Computed values

r2SCAN on HSE06 geometries run on monoclinic HfO2 (space group P21/c), Mo on Hf's site, charge +1, spin 1/2, about C1 symmetry, nucleus: Mo with 7 O at 1.89 to 2.26 Å, part of the defect and with the most spin (remark: not checked against measurements) finished: quadrupole coupling eQVzz/h of ⁹⁵Mo = 10.0 MHz